Computed values

## Al8SbAs7 (F-43m), Te on Sb's site, an ordered alloy
r2SCAN results
Bader charge of the Te atom (defect charge +1): -1.51 e

## ordered Ga$_{0.875}$Al$_{0.125}$As (F-43m, No. 216), Te$_{As}$, an ordered alloy, on the 16e site with 4 Ga neighbours at a mean 2.46 Å
r2SCAN results
Bader charge of the Te atom (defect charge +1): -0.55 e